Calculations on TaMo2ReS8 in Pmm2 (-0.5% biaxial strain in the (010) plane) with rev-vdW-DF2 yield an E_strained − E_unstrained of 0.859 meV/atom and an average in-plane stress (σxx + σyy)/2 (tensile > 0) of -1.377 GPa.

Calculations on cuprite (Cu2O) with GW (G0W0@PBE) yield a calculated energy gap of 1.33 eV. In experiments on Cu2O (Pn-3m), the band gap is 2.1 eV (direct).

Calculations on PbSiBi2 in R3m with PBEsol yield a heat of formation of 0.38 eV atom⁻¹.

With GFN1-xTB (tight binding), we obtain for rock-salt TiN in Fm-3m (remark: without LO-TO splitting) a top zone-centre optical mode of 283 1/cm.

With PBE+D3(BJ), we obtain for TiMoSSe3 in P3m1 (-3% biaxial strain in the (0001) plane) a cell volume per atom of 18.8 Å³/atom.

With PBEsol, we obtain for Cr4C3N in Pm-3m (same cell size and shape as Nb4C3N) a mean nearest-neighbour (NN) spacing of 2.216 angstrom and a mean bond length between the Cr site and its 6 nearest neighbours of 2.216 angstrom.

With r2SCAN, we obtain for Cd5ZnS3Se3 in P3m1 (+0.5% biaxial strain parallel to (0001)) a cell parameter a of 4.205 angstrom, a length of lattice vector c of 20.59 angstrom, a crystallographic density Dx of 5.058 g/cm3, a mean nearest-neighbour (NN) spacing of 2.534 angstrom, a shortest Cd–neighbor distance in the first coordination shell of 2.541 angstrom and a longest Cd bond length in the first coordination shell of 2.657 angstrom.

With PBEsol, we obtain for a two-dimensional crystal of CdBr2 a mean nearest-neighbour (NN) spacing of 2.767 angstrom, a vertical distance between the top and bottom atoms of 3.114 angstrom, a cell parameter a of 3.962 angstrom and a mean bond length between the Br site and its 3 nearest neighbours of 2.767 angstrom.